First-principles data

With PBEsol+U, we obtain for IrMoO4 in Cmmm (at 20 GPa) (remark: not the ground state) a density of states at the Fermi level of 0.216 states/eV per atom, a spin polarisation near the Fermi level of 19.35 % and a largest spin moment on one atom of 1.490 μB.

With DFT (r2SCAN), we obtain for zinc-blende BiIn a density of states at the Fermi level of 0.023 states/eV per atom.

With DFT (PBEsol), we obtain for C$_2$SiW in No. 156 (ε$_{biax}$ = -3.6% in the (0001) plane, all other strains zero) a density of states at the Fermi level of 0.301 states/eV per atom, a mean Fermi velocity of 4.424 10⁵ m/s, an energy relative to the unstrained cell of 55.38 meV/atom and a mean in-plane stress, positive in tension of -22.88 GPa.

With rev-vdW-DF2+U, we obtain for CoLu$_2$O$_6$Ti in No. 225 a density of states at the Fermi level of 0.247 states/eV per atom, a spin polarisation near the Fermi level of 82.40 % and a largest spin moment on one atom of 0.741 μB.

Calculations on TiTa in Pm-3m with DFT (PBE) yield a density of states at the Fermi level of 2.098 states/eV per atom and a mean Fermi velocity of 3.656 10⁵ m/s.

With DFT (PBEsol), we obtain for Mn in No. 225 a density of states at the Fermi level of 1.466 states/eV per atom and a mean Fermi velocity of 4.123 10⁵ m/s.

With WC, we obtain for V2CO in R-3m a density of states at the Fermi level of 0.521 states/eV per atom and a mean Fermi velocity of 4.199 10⁵ m/s.

Calculations on 1T-Te$_2$V with PBE+D3(BJ) yield a density of states at the Fermi level of 0.594 states/eV per atom, a mean Fermi velocity of 3.457 10⁵ m/s, a spin polarisation near the Fermi level of -6.53 % and a largest spin moment on one atom of 0.755 μB.

Calculations on ordered ZrSi$_{0.5}$Ge$_{0.5}$ in No. 47 (same cell size and shape as Ti$_2$SiGe) with DFT (r2SCAN) (remark: doubtful) yield a density of states at the Fermi level of 0.344 states/eV per atom.

Calculations on NbTi in No. 59 with DFT (PBE) yield a density of states at the Fermi level of 1.031 states/eV per atom.

With DFT (PBEsol), we obtain for a sheet of AuP (remark: doubtful) a density of states at the Fermi level of 0.497 states/eV per atom.

Calculations on CoFe in No. 35 (+1.5% equibiaxial strain in (010)) with DFT (PBEsol) yield a density of states at the Fermi level of 1.064 states/eV per atom, a spin polarisation near the Fermi level of -64.63 %, a largest spin moment on one atom of 2.534 μB and a mean in-plane stress, positive in tension of 5.699 GPa. As measured, unstrained CoFe (Pm-3m) has an ordered moment of 2.9 μB (for Fe).

With DFT (r2SCAN), we obtain for AsGa in No. 194 a density of states at the Fermi level of 0.367 states/eV per atom, a mean Fermi velocity of 8.395 10⁵ m/s and an energy relative to the zinc blende structure of 454.9 meV/atom.

Calculations on RhSn in No. 194 (same cell size and shape as PtSn) with DFT (PBEsol) yield a density of states at the Fermi level of 0.504 states/eV per atom and a mean Fermi velocity of 6.169 10⁵ m/s.

Calculations on CoNiGeSi in P21 (-1.5% biaxial strain in the (100) plane) with DFT (PBE) yield a density of states at the Fermi level of 0.481 states/eV per atom, an energy relative to the unstrained cell of 4.291 meV/atom and a mean in-plane stress, positive in tension of -3.739 GPa.

With DFT (PBEsol), we obtain for AuGaSb in No. 129 a density of states at the Fermi level of 0.525 states/eV per atom.